DFT results

Task: estimate the optPBE-vdW result for ilmenite-type magnesium metagermanate (ε_[1-100] = -0.5%, uniaxial).
Answer: me* 0.34 mₑ